Zn2SnSe4 (I-42m, tetragonal)
functional: PBEsol+U
mh* (harmonic average over directions): 0.338 m_0

Ti3Rh (Fm-3m, cubic)
functional: MACE-MPA-0 (machine-learned potential)
remark: not the ground state
polycrystalline longitudinal sound velocity: 5.311 km/s
transverse sound velocity vt of the polycrystalline aggregate: 1.887 km/s
Debye temperature from elastic constants: 255.2 K

MgZn3S3Se (Amm2, orthorhombic), -1% (001) biaxial strain
functional: PET-OMAD-S (machine-learned potential)
elastic strain energy: 0.963 meV per atom
mean in-plane stress σ∥ (positive = tensile): -0.746 GPa

Ga2AlP3 (P3m1, trigonal), +2% (0001) biaxial strain
functional: CHGNet 0.3.0 (machine-learned potential)
cell volume per atom: 21.2 A^3/atom